Simulation summary

| Compound | Method | Remark | Thermochemical threshold energy at 0 K [eV] |
|---|---|---|---|
| gas-phase ion-pair formation e⁻ + SnMe3(OiPr) → SnMe3⁻ + OiPr⁺ (rearranged) + e⁻ | r2SCAN-D4//ωB97X-D3(BJ) | not checked against measurements | 7.51 |